Simulation summary

According to r2SCAN+rVV10, MgCp2 adsorbed on hydroxylated monoclinic HfO2(-111), with 2.3 terminal OH, 2.3 bridging OH and 2.3 H2O per nm² (0.76 intact molecules per nm²) (remark: partly dissociated, with a bond stretched by over 18%; a bond of the surface opens) has a shortest bond from adsorbate C to surface Hf of 2.72 Å, a shortest bond from adsorbate Mg to surface O of 2.00 Å, a largest change in Mg-C bond length on adsorption of 1.950 Å and a largest change in C-C bond length on adsorption of 0.017 Å. According to optB88-vdW//r2SCAN+rVV10, tricarbonyl(cycloheptatriene)molybdenum adsorbed on a full inhibitor layer of trimethoxy(propyl)silane (bound by Si(nPr)(OMe)3 + H* → SiC5H13O2* + CH4O; 2.8 per nm²) on amorphous SiO2 with 4.1 OH per nm² (1.45 nm² cell) (remark: not checked against measurements; one patch of a glass that a learned potential made; the slab has a lower form) has a molecular adsorption energy (negative if bound) of -0.79 eV. At the r²SCAN level, fluorine interstitial in low-density a-InGaZnO4 with a density of 5.24 g cm⁻³ (-1 charge state, F as fluoride coordinated to Zn (1.94 Å) and Ga (2.02 Å)) (remark: a learned potential made the glass) shows a highest harmonic wavenumber of the defect's atoms, with the host held of 416 cm-1 and a Bader charge of that F of -0.80 e. At the r2SCAN+rVV10 level, an inhibitor layer of acetic acid (bound by AcOH → C2H3O2* + ½ H2) on clean Ru(0001) surface (1.57 nm² supercell, coverage of 0.6 molecules/nm²) shows a fraction of the surface covered by the molecules' van der Waals spheres of 0.10, a diameter of the widest opening of 11.1 Å and a mean height of the molecules' top atoms above the surface of 4.6 Å.